{"compound": "AgNiPd3Sn intermetallic", "space_group": "#160", "method": "PBEsol", "remark": "doubtful: the cell and its end members may not have kept one structure", "energy of mixing ΔE_mix (reference states: AgNi4Sn and AgPd4Sn, both in space group F-43m) [meV/atom]": -20.95}